DFT results

When Sr$_{2}$Sn(001) (Pnma) contacted by Y$_{3}$Ge$_{4}$(001) (Cmcm) is calculated with r²SCAN+rVV10 with HSE06 band edges (remark: this method failed a lab check: a barrier's change between two metals on one substrate), the electron barrier is 0.547 eV and the hole barrier is -0.0192 eV.
We ran r²SCAN+rVV10 with HSE06 band edges on Fm-3m Ag(111) on R-3 CaSnO3(0001) (remark: this method failed a lab check: a barrier's change between two metals on one substrate) and found that its electron barrier is 1.66 eV and its hole barrier is 3.14 eV.
We ran r²SCAN with HSE06 band edges on Ir on CdSe(10-10) (remark: this method failed a lab check: a barrier's change between two contacts on one III–V crystal; this method failed a lab check: a barrier's change between two nitrides or other such compounds on Si or Ge) and found that its electron barrier is -0.270 eV and its hole barrier is 1.68 eV.
When a Hf$_{2}$Si/Si(001) Schottky contact is calculated with r²SCAN with HSE06 band edges, the electron barrier is 0.323 eV and the hole barrier is 0.796 eV.
We ran r²SCAN with hybrid band edges on an a-Hf$_{0.9}$Be$_{0.1}$O$_{1.9}$/GaN gate stack (remark: a learned potential made the glass; this method failed a lab check: barrier for electrons) and found that its electron barrier is 1.85 eV.
We ran r²SCAN+rVV10 with HSE06 band edges on Ag(001) on Sn-ended SrSnO3(010) (orthorhombic perovskite structure) and found that its electron barrier is 1.02 eV.
As measured, Au on ZrO2 has a Schottky barrier for electrons of 3.5 eV (ALD film on (100) Si, internal photoemission). When ZrO$_{2}$(100) (P4$_{2}$/nmc) contacted by Au(111) (Fm$\bar{3}$m), coincidence cell 4 is calculated with r²SCAN+rVV10 with HSE06 band edges (remark: this method failed a lab check: a barrier's change between two metals on one substrate), the electron barrier is 2.70 eV and the hole barrier is 2.99 eV.
We ran r²SCAN+rVV10 with HSE06 band edges on Cu$_{3}$NbSe$_{4}$(110) (P$\bar{4}$3m) contacted by Al(110) (Fm$\bar{3}$m), coincidence cell 2 (remark: this method failed a lab check: a barrier's change between two metals on one substrate) and found that its electron barrier is 0.891 eV and its hole barrier is 1.26 eV.
We ran r²SCAN+rVV10 with HSE06 band edges on InGa$_{3}$N$_{4}$(010) (Cm) [wurtzite (11-20)] contacted by LaMg(100) (Pm$\bar{3}$m) (remark: this method failed a lab check: a barrier's change between two metals on one substrate) and found that its electron barrier is 0.505 eV and its hole barrier is 1.68 eV.
We ran r²SCAN+rVV10 with HSE06 band edges on LaAlO$_{3}$(110) (Pm$\bar{3}$m) contacted by ZrIr$_{3}$(110) (Pm$\bar{3}$m) (remark: this method failed a lab check: a barrier's change between two metals on one substrate) and found that its electron barrier is 1.16 eV and its hole barrier is 3.71 eV.
When MoSi2 on GaAs(001) is calculated with r²SCAN with HSE06 band edges (remark: this method failed a lab check: a barrier's change between two contacts on one III–V crystal; this method failed a lab check: a barrier's change between two nitrides or other such compounds on Si or Ge), the electron barrier is 0.719 eV and the hole barrier is 0.506 eV.
We ran r²SCAN+rVV10 with HSE06 band edges on CsHgF$_{3}$(110) (Pm$\bar{3}$m) contacted by Al(110) (Fm$\bar{3}$m) (remark: this method failed a lab check: a barrier's change between two metals on one substrate) and found that its electron barrier is 0.109 eV and its hole barrier is 2.22 eV.